DFT results

compound & system & functional & remark & passivation energy ΔE_pass w.r.t. molecular Cl2 at EF − E_VBM = Eg/2 in In0.5Ga0.5As (< 0 if exothermic) [eV] & reaction energy for defect + HCl → passivated defect + 1/2 H2 (negative if exothermic), Fermi level at midgap of In0.5Ga0.5As [eV] \\
\hline
near-interface Ga dangling bond (three As neighbours) with an extra Cl, Al2O3 on In0.5Ga0.5As(110) & 1.1 Å into the In0.5Ga0.5As from interface 1, its upper (110) face against Al2O3 & r2SCAN meta-GGA & one site in one model; the site was built around H, so may be tight; a lower structure may be missing; the passivant also bonds to other atoms; not checked against measurements & -1.90 & -0.94 \\